Simulation summary

Q: What does HISS give for W on Hf's site next to a vacancy of O in monoclinic HfO2 (P21/c) (on the O site with 4 Hf neighbours at a mean 2.20 Å, net spin 2 μB at charge 0 and 3 μB at charge -1, in a metastable form at charge -1) (remark: the host also self-traps holes; such values missed their lab check)?
A: The vertical emission energy if radiative (hole capture at charge -1) is 5.07 eV.